lithium- and hafnium-codoped wurtzite GaN, with 8.33% and 16.7% of cation sites occupied, respectively, stress-free, one Ga36Hf8Li4N48 SQS, most favourable unconstrained ferroelectric reversal path identified in a cell of 48 f.u.
functional: DFT (LDA)
remark: not checked against measurements
switching barrier: 81.5 meV per formula unit

clean TiN(100), one impact of a neutral 25 eV F atom, normal incidence, on a line 1.08 Å from N at the top and 1.12 Å from Ti 0.2 Å below the top, slab at 0 K, depth measured down from the highest host atom, negative above it
functional: r2SCAN molecular dynamics
remark: one trajectory, not a mean
depth of the projectile (at 0.5 fs): -2.71 Å
depth of the projectile (at 4.3 fs): -2.08 Å
depth of the projectile (at 8 fs): -1.45 Å
depth of the projectile (at 11.9 fs): -0.83 Å
depth of the projectile (at 14.8 fs): -0.49 Å
depth of the projectile (at 18.8 fs): -0.22 Å

MgZnO2 (space group Pmc21), point defect W_{Mg}, chemically ordered alloy
functional: DFT-r2SCAN
distance from the W atom to its nearest neighbour, O (charge +3): 1.86 Å
displacement of the W atom from the lattice site (charge +3): 0.16 Å
distance from the W atom to its nearest neighbour, O (charge +2): 1.94 Å
displacement of the W atom from the lattice site (charge +2): 0.33 Å
distance from the W atom to its nearest neighbour, O (charge +1): 1.94 Å
displacement of the W atom from the lattice site (charge +1): 0.34 Å

amorphous phase of In-Ga-Zn-O with 1:3:6 cation stoichiometry, O atom (bonded to 2 In and 2 Zn; 2.52 Å from the defect) at an O vacancy holding two H (charge 0; as two H on metals; the missing O was bonded to 1 Ga and 3 Zn; nearest metals Ga at 1.6 Å, Zn at 2.1 Å, Zn at 2.2 Å, Zn at 2.7 Å and Zn at 3.4 Å)
functional: HSE06 on r2SCAN geometries
remark: such values missed their lab check; a learned potential made the glass
quadrupole coupling C_Q of ¹⁷O: -1.88 MHz

structurally distorted (100)-oriented cubic TaN with a bare surface, surface N atom (bonded to 5 Ta, and to Ti of the adsorbate; 0.6 Å below the adsorbate-free surface's top heavy atom) beside intact adsorbed TiCl4, θ = 0.65 nm⁻²
functional: r2SCAN+rVV10
remark: the thin slab distorts; the surface is metastable, as it has a lower form
shortest bond length N-Ta: 2.20 Å
longest bond length N-Ta: 2.25 Å
bond length N-Ti (to the adsorbate): 2.03 Å

gas-phase dissociative ionization e⁻ + Ni(CO)2(NCMe) → Ni(CO)2 + MeCN⁺ + 2 e⁻, NCMe: acetonitrile
functional: ωB97M-V//ωB97X-D3(BJ)
remark: not checked against measurements; unsure, as CCSD(T) disagrees
thermochemical threshold energy at 0 K: 12.82 eV

the reaction SiH2N(CH3)2* → N(CH3)2* + SiH2* on Mo/Si-terminated tetragonal MoSi2(110)
functional: harmonic transition-state theory on r2SCAN+rVV10//rev-vdW-DF2
remark: the same calculation in rev-vdW-DF2 missed its lab check on barriers
log10 of the forward rate constant in s⁻¹ (200 °C): 6.8
log10 of the forward rate constant in s⁻¹ (300 °C): 7.8
log10 of the forward rate constant in s⁻¹ (400 °C): 8.5
log10 of the backward rate constant in s⁻¹ (300 °C, per site at unit coverages): 5.9

amorphous phase of Ga2O3, one triplet O2 molecule, at one cell's bottleneck, in a ring of 5 Ga and 5 O atoms, centred 1.44 Å from the nearest atom of the undisturbed glass, closest contact O to Ga 2.17 Å
functional: transition-state theory on r2SCAN+rVV10
remark: not checked against measurements; a learned potential made the glass; bonds of the glass change; the search can miss sites where the gas takes an electron or reacts; the gas is partly an ion, which semilocal DFT favours; uncertain by an order of magnitude or more; a real film may be far more permeable
log10 of the permeability in mol/(m s Pa) (that cell's, dilute gas, 25 °C): -68.0
log10 of the permeability in mol/(m s Pa) (that cell's, dilute gas, 200 °C): -48.8
log10 of the permeability in mol/(m s Pa) (that cell's, dilute gas, 400 °C): -39.0

reactant complex of the gas-phase reaction Si(CH3)2(N(CH3)2)2 + Si(NH2)(OSiH3)3 → Si(CH3)2(NH2)(N(CH3)2) + Si(OSiH3)3(N(CH3)2), singlet; second reactant: a molecular model of an amino group on oxide; surface modeled: silicon oxynitride
functional: ωB97M-V//ωB97X-D3(BJ)
remark: not checked against measurements
enthalpy at 298 K relative to the separated reactants: -31.4 kJ/mol

bare Co(0001) surface, Cl atom (bonded to Ta) of intact adsorbed TaCl5, θ = 1.19 nm⁻²
functional: PBEsol ΔSCF on r2SCAN+rVV10 geometries
remark: not checked against measurements; a charge-transfer final state, so the main line may lie higher
core-level Cl 2p3/2 binding-energy shift (relative to Cl bonded to Ta in gaseous TaCl5, a mean over 5 such atoms, after adding the adsorbate-free surface's work function): -3.04 eV

O vacancy with added 2 F near the interface of nitrided SiO2 on the polar faces of 4H-SiC, 0.6 Å into nitrided a-SiO2 from interface 2 (C-face 4H-SiC(000-1)/SiO2)
functional: DFT-HSE06
remark: one site in one model; its rebonding leaves an atom further out short of a bond; its depth differs with its charge
net spin moment (charge state -2): 0.00 μB

amorphous In-Ga oxide (In:Ga = 3:1), O atom (bonded to 4 In; to 3 In and 1 Ga without the defect; 2.48 Å from the defect) at an O vacancy holding one H (charge +1; as H on metal; the missing O was bonded to 4 In; nearest metals In at 2.2 Å, In at 2.3 Å, In at 2.3 Å, In at 2.4 Å and In at 3.6 Å)
functional: DFT-r2SCAN
remark: not checked against measurements; a learned potential made the glass; without the cell's charged background, about 0.2 eV higher per unit of positive charge; with the core hole its sign may differ
initial-state O 1s binding-energy shift (relative to its element's mean in the defect-free film): 0.39 eV
initial-state O 1s binding-energy shift (relative to the same atom without the defect): 0.06 eV